crystal & symmetry & method & result \\
\hline
Ta2Te & P4/nmm & r2SCAN+rVV10 & total solar absorptance of a smooth, flat surface 48 %; −ε1/ε2 at 633 nm 0.00; reflectivity at 633 nm 53 %; visible light transmission (VLT) at 10 nm film thickness 22 %; polarization contrast in reflectance at 633 nm 5 points \\
PdAgZn2 & Fm-3m & r²SCAN & total solar absorptance of a smooth, flat surface 15 %; −ε1/ε2 at 633 nm 10.13; reflectivity at 633 nm 95 %; visible light transmission (VLT) at 10 nm film thickness 67 % \\